Calculated properties

Mg2WSe5 in Pc by r2SCAN+rVV10 => crystal density 5.71 g/cc, energy relative to the most stable decomposition products 78 meV/atom, cohesive energy of the solid 4.09 eV atom⁻¹